Calculated properties

When neutral antisite selenium on the sulfur sublattice (next to 3 Sn) in SnGeSSe in Pm (32-site supercell, all Δμ = 0 relative to the elemental phases) is calculated with PET-OMat-S (machine-learned potential) (remark: doubtful: it includes the strain energy of another functional's geometry), the formation energy is 0.10 eV.
We ran DFT (PBE) on the neutral fluorine vacancy (3-fold site) in LiCoF4 in P2_1/c (36-site supercell, all Δμ = 0 relative to the elemental phases) (remark: not the ground state; doubtful) and found that its formation energy is 2.58 eV.